DFT results

At the RPBE//r2SCAN+rVV10 level, the reaction O-H* + ZrCl4 → O-ZrCl3* + HCl (first ligand exchange) on α-cristobalite SiO2(101) with 4.9 single silanols per nm² (1.63 nm² cell) (remark: r2SCAN+rVV10 missed its lab check on barriers; a lower path may exist; the saddle may be that of another motion) shows a ΔE‡ (from the adsorbed state) of 0.44 eV, an E_TS relative to separated reactants of 0.63 eV, a reverse barrier height with respect to an intermediate of 0.39 eV and an effective energy barrier including the desorption step (largest climb from any state to any later state) of 0.75 eV.
According to HSE06 on r2SCAN geometries, an O atom (bonded to 2 In, 1 Ga and 1 Zn at 1.98 to 2.34 Å) in a-InGaZnO4 (cooling rate 270 K/ps) (defect-free, quenched sample 6) (remark: such values missed their lab check; a learned potential made the glass) has a ¹⁷O QCC (C_Q) of 1.47 MHz.
According to transition-state theory on rev-vdW-DF2//r2SCAN+rVV10, the reaction Hf(NEtMe)4 → HfC12H32N4(H)* (in which the surface's O-H bond parts, with what it took from the surface in brackets; Hf(NEtMe)4 = tetrakis(ethylmethylamido)hafnium) at a full inhibitor layer of (dimethylamino)trimethylsilane (bound by SiMe3(NMe2) + H* → SiC3H9* + C2H7N; 2.5 per nm²), less one molecule per cell, on amorphous HfO2 surface bearing 6.7 OH groups per nm² (1.19 nm² cell, gas at 10 Pa) (remark: not checked against measurements; a product has no bond to the surface, and might desorb; crowded by its periodic images; one patch of a glass that a learned potential made; the product can fall back, so it assumes a further step that takes 1 s; with estimated vibrations) has a log10 of the net turnover frequency in s⁻¹ at 150 °C, neglecting competing reactions of -10.6, a log10 of the net turnover frequency in s⁻¹ at 250 °C, neglecting competing reactions of -12.5 and a log10 of the net turnover frequency in s⁻¹ at 350 °C, neglecting competing reactions of -13.7.
According to r2SCAN+rVV10, free-standing α-Al2O3 in the corundum structure (R-3c, (0001) slab, thickness = 7 cation layers) (indexed on a 4.8 × 4.8 × 13.0 Å cell, 2×2 cell, bare) (remark: not checked against measurements) has a tensile (+) or compressive (−) surface stress along the cell's 9.50 Å axis of -4.41 N/m, an in-plane surface stress normal to the 9.50 Å lattice vector (positive = tensile) of -4.42 N/m and a magnitude of the surface stress f_xy (x along the 9.50 Å cell edge) of 0.00 N/m.
According to rev-vdW-DF2, the CHC* + O* → C2* + OH* step on the (10-11) surface of Ru has a d(C–H) at the transition state for the bond being cleaved of 1.35 Å, a H-O bond length in the transition state (forming bond) of 1.27 Å, a TS imaginary mode frequency with a frozen slab (absolute value) of 1441 cm^-1, a q_Bader(ads) at the TS of -1.40 e and a zero-point energy correction to the forward activation energy of -0.12 eV.